Computed values

* sphalerite (zinc sulfide), In_i diffusion, path: the lowest for long-range travel, charge +1: DFT-r2SCAN (remark: a rival form or path lies close; not checked against measurements) lowest principal value of the migration dipole tensor, P_saddle − ⟨P_ground⟩ with the ground state averaged over its orientations (positive when it dilates the lattice) -3.4 eV, intermediate principal component of the activation elastic dipole, saddle point minus orientation-averaged ground state (positive if it expands the crystal) -3.2 eV, largest principal value of the saddle-point elastic dipole tensor relative to the orientationally averaged ground-state dipole tensor (positive for lattice expansion) 13.5 eV
* Si2N2O (Cmc21), Fe migration by the interstitial mechanism, path: the lowest for long-range travel along one line, charge +2: DFT-HSE06 (remark: the supercell may bias an open shell's anisotropy; not checked against measurements) lowest principal value of the migration dipole tensor, P_saddle − ⟨P_ground⟩ with the ground state averaged over its orientations (positive when it dilates the lattice) 2.8 eV, intermediate principal component of the activation elastic dipole, saddle point minus orientation-averaged ground state (positive if it expands the crystal) 7.1 eV, largest principal value of the saddle-point elastic dipole tensor relative to the orientationally averaged ground-state dipole tensor (positive for lattice expansion) 13.6 eV
* alpha-quartz germanium dioxide, Ag_i diffusion, path: the lowest for long-range travel along one line, charge +1: DFT-r2SCAN (remark: not checked against measurements) lowest principal value of the migration dipole tensor, P_saddle − ⟨P_ground⟩ with the ground state averaged over its orientations (positive when it dilates the lattice) -3.4 eV, intermediate principal component of the activation elastic dipole, saddle point minus orientation-averaged ground state (positive if it expands the crystal) 0.8 eV, largest principal value of the saddle-point elastic dipole tensor relative to the orientationally averaged ground-state dipole tensor (positive for lattice expansion) 4.8 eV
* zinc-blende AlAs (F-43m), C migration by the interstitial mechanism, path: the lowest for long-range travel, charge -2: DFT-r2SCAN (remark: a rival form or path lies close; not checked against measurements) lowest principal value of the migration dipole tensor, P_saddle − ⟨P_ground⟩ with the ground state averaged over its orientations (positive when it dilates the lattice) 0.9 eV, intermediate principal component of the activation elastic dipole, saddle point minus orientation-averaged ground state (positive if it expands the crystal) 2.6 eV, largest principal value of the saddle-point elastic dipole tensor relative to the orientationally averaged ground-state dipole tensor (positive for lattice expansion) 4.6 eV
* theta-alumina, diffusion of Al-site Sc via Al vacancies, path: the lowest for long-range travel along one line, charge -3: DFT-HSE06 (remark: a rival form or path lies close; not checked against measurements) lowest principal value of the migration dipole tensor, P_saddle − ⟨P_ground⟩ with the ground state averaged over its orientations (positive when it dilates the lattice) -12.9 eV, intermediate principal component of the activation elastic dipole, saddle point minus orientation-averaged ground state (positive if it expands the crystal) 8.6 eV, largest principal value of the saddle-point elastic dipole tensor relative to the orientationally averaged ground-state dipole tensor (positive for lattice expansion) 10.5 eV
* MgO (magnesium oxide) (No. 225), Pt_i diffusion, path: the lowest for long-range travel, charge +2: DFT-HSE06 (remark: not checked against measurements) lowest principal value of the migration dipole tensor, P_saddle − ⟨P_ground⟩ with the ground state averaged over its orientations (positive when it dilates the lattice) -9.5 eV, intermediate principal component of the activation elastic dipole, saddle point minus orientation-averaged ground state (positive if it expands the crystal) 2.2 eV, largest principal value of the saddle-point elastic dipole tensor relative to the orientationally averaged ground-state dipole tensor (positive for lattice expansion) 4.4 eV
* ZrSiO4 (I41/amd), Ru migration by the interstitial mechanism, path: the lowest for long-range travel, charge +1: DFT-HSE06 (remark: a change of spin could lower the barrier; a rival form or path lies close; the supercell may bias an open shell's anisotropy; not checked against measurements) lowest principal value of the migration dipole tensor, P_saddle − ⟨P_ground⟩ with the ground state averaged over its orientations (positive when it dilates the lattice) -2.2 eV, intermediate principal component of the activation elastic dipole, saddle point minus orientation-averaged ground state (positive if it expands the crystal) 4.1 eV, largest principal value of the saddle-point elastic dipole tensor relative to the orientationally averaged ground-state dipole tensor (positive for lattice expansion) 5.3 eV
* β-silicon carbide, K_i diffusion, path: the lowest for long-range travel, charge +1: DFT-HSE06 (remark: a change of spin could lower the barrier; not checked against measurements) lowest principal value of the migration dipole tensor, P_saddle − ⟨P_ground⟩ with the ground state averaged over its orientations (positive when it dilates the lattice) -5.3 eV, intermediate principal component of the activation elastic dipole, saddle point minus orientation-averaged ground state (positive if it expands the crystal) 2.3 eV, largest principal value of the saddle-point elastic dipole tensor relative to the orientationally averaged ground-state dipole tensor (positive for lattice expansion) 16.7 eV
* bromellite (beryllium oxide), Ru_i diffusion, path: the lowest for long-range travel within one plane, charge +1: DFT-HSE06 (remark: a rival form or path lies close; the supercell may bias an open shell's anisotropy; not checked against measurements) lowest principal value of the migration dipole tensor, P_saddle − ⟨P_ground⟩ with the ground state averaged over its orientations (positive when it dilates the lattice) -12.5 eV, intermediate principal component of the activation elastic dipole, saddle point minus orientation-averaged ground state (positive if it expands the crystal) 0.2 eV, largest principal value of the saddle-point elastic dipole tensor relative to the orientationally averaged ground-state dipole tensor (positive for lattice expansion) 8.9 eV
* cubic boron nitride, diffusion of B-site Zr via B vacancies, path: the lowest for long-range travel, charge -2: DFT-r2SCAN (remark: not checked against measurements) lowest principal value of the migration dipole tensor, P_saddle − ⟨P_ground⟩ with the ground state averaged over its orientations (positive when it dilates the lattice) -22.2 eV, intermediate principal component of the activation elastic dipole, saddle point minus orientation-averaged ground state (positive if it expands the crystal) 6.2 eV, largest principal value of the saddle-point elastic dipole tensor relative to the orientationally averaged ground-state dipole tensor (positive for lattice expansion) 25.9 eV
* cubic gallium arsenide, diffusion of As-site S via As vacancies, path: the lowest for long-range travel, charge -2: DFT-r2SCAN (remark: a rival form or path lies close; this method missed its lab check) lowest principal value of the migration dipole tensor, P_saddle − ⟨P_ground⟩ with the ground state averaged over its orientations (positive when it dilates the lattice) -22.0 eV, intermediate principal component of the activation elastic dipole, saddle point minus orientation-averaged ground state (positive if it expands the crystal) 2.1 eV, largest principal value of the saddle-point elastic dipole tensor relative to the orientationally averaged ground-state dipole tensor (positive for lattice expansion) 6.3 eV
* alpha-calcium fluoride, diffusion of Ca-site In via Ca vacancies, path: the lowest for long-range travel, charge -1: DFT-PBEsol (remark: not checked against measurements) lowest principal value of the migration dipole tensor, P_saddle − ⟨P_ground⟩ with the ground state averaged over its orientations (positive when it dilates the lattice) 4.2 eV, intermediate principal component of the activation elastic dipole, saddle point minus orientation-averaged ground state (positive if it expands the crystal) 11.6 eV, largest principal value of the saddle-point elastic dipole tensor relative to the orientationally averaged ground-state dipole tensor (positive for lattice expansion) 14.1 eV
* fcc gold, diffusion of Au-site Mg via Au vacancies, path: the lowest for long-range travel: DFT-r2SCAN (remark: a rival form or path lies close; the same calculation in PBEsol missed its lab check) lowest principal value of the migration dipole tensor, P_saddle − ⟨P_ground⟩ with the ground state averaged over its orientations (positive when it dilates the lattice) 1.3 eV, intermediate principal component of the activation elastic dipole, saddle point minus orientation-averaged ground state (positive if it expands the crystal) 1.9 eV, largest principal value of the saddle-point elastic dipole tensor relative to the orientationally averaged ground-state dipole tensor (positive for lattice expansion) 6.3 eV
* hexagonal lanthanum oxide, diffusion of La-site Ca via La vacancies, path: the lowest for long-range travel within one plane, charge -4: DFT-r2SCAN (remark: the pair may not be bound; a rival form or path lies close; not checked against measurements) lowest principal value of the migration dipole tensor, P_saddle − ⟨P_ground⟩ with the ground state averaged over its orientations (positive when it dilates the lattice) 0.4 eV, intermediate principal component of the activation elastic dipole, saddle point minus orientation-averaged ground state (positive if it expands the crystal) 6.2 eV, largest principal value of the saddle-point elastic dipole tensor relative to the orientationally averaged ground-state dipole tensor (positive for lattice expansion) 17.4 eV
* monoclinic zirconia, Ag_i diffusion, path: the lowest for long-range travel, charge +2: DFT-HSE06 (remark: a rival form or path lies close; the supercell may bias an open shell's anisotropy; not checked against measurements) lowest principal value of the migration dipole tensor, P_saddle − ⟨P_ground⟩ with the ground state averaged over its orientations (positive when it dilates the lattice) 9.9 eV, intermediate principal component of the activation elastic dipole, saddle point minus orientation-averaged ground state (positive if it expands the crystal) 11.6 eV, largest principal value of the saddle-point elastic dipole tensor relative to the orientationally averaged ground-state dipole tensor (positive for lattice expansion) 21.7 eV
* rhombohedral lanthanum aluminate, Ag_i diffusion, path: the lowest for long-range travel, charge +1: DFT-PBEsol (remark: rough, as the host's stress is far from linear; a rival form or path lies close; not checked against measurements) lowest principal value of the migration dipole tensor, P_saddle − ⟨P_ground⟩ with the ground state averaged over its orientations (positive when it dilates the lattice) -4.0 eV, intermediate principal component of the activation elastic dipole, saddle point minus orientation-averaged ground state (positive if it expands the crystal) 7.8 eV, largest principal value of the saddle-point elastic dipole tensor relative to the orientationally averaged ground-state dipole tensor (positive for lattice expansion) 14.0 eV